DFT results

r2SCAN with HSE06 band edges gives Er_Ga in ZnInGaO4 (indium gallium zinc oxide) (R3m) an only stable charge state of 0.00 e.